Calculated properties

rVV10 run on rhombohedral ordered Sn₀.₅Ge₀.₅Se₀.₂₅Te₀.₇₅ (#160) finished: me* = 0.25 mₑ